Computed values

amorphous In-Ga-Zn-O (In:Ga:Zn = 2:1:1), 18 Zn atoms, quenched sample no. 5, free of defects by r²SCAN (remark: not checked against measurements; a learned potential made the glass) => atom-to-atom spread (1σ) of the initial-state Zn 1s shift 0.26 eV, most negative Zn 1s core-level binding-energy shift from the average (initial-state approximation) -0.61 eV, highest initial-state Zn 1s core-level shift (CLS) with respect to the atoms' mean binding energy 0.53 eV